When Sn3Pt2 (No. 194) (DFT-r2SCAN optimised crystal structure) is calculated with HSE06 + Boltzmann transport with a constant relaxation time (remark: the same calculation in r2SCAN missed its lab check on Hall coefficients for a constant mean free path; so anisotropic that a polycrystal's value can lie far from the mean), the ordinary low-field Hall coefficient RH for B ∥ a at 295 K (negative for electrons) is 1.95 ×10⁻¹⁰ m³/C, the initial slope dρ_H/dB of the ordinary Hall resistivity at 295 K for B ∥ c (negative if electron-like) is 1.65 ×10⁻¹⁰ m³/C and the ordinary Hall coefficient R0 in the weak-field limit at 295 K, averaged over directions (negative for electron-like carriers) is 1.85 ×10⁻¹⁰ m³/C.
When Ir2P (diiridium phosphide) (No. 225) (DFT-r2SCAN optimised crystal structure) is calculated with r²SCAN with spin–orbit coupling + Boltzmann transport with a constant relaxation time (remark: the same calculation in r2SCAN missed its lab check on Hall coefficients for a constant mean free path; the lattice has imaginary phonons at 295 K in one or more functionals), the normal Hall coefficient at 295 K (low field, negative for n-type conduction) is 1.46 ×10⁻¹⁰ m³/C.